HSEsol predicts that Ag8In8AsTe7S7At (P1) (no spin) has a calculated band gap of 0.89 eV. r²SCAN+rVV10 gives GaBiS₃ (Cm) a calculated band gap of 2.05 eV. GW (G₀W₀@r²SCAN) gives SnCaSe₂ (Imma) (start: r²SCAN) a calculated band gap of 0.75 eV. DFT-HSE06 predicts that pyrochlore Ru₂Gd₂O₇ has a calculated band gap of 1.56 eV.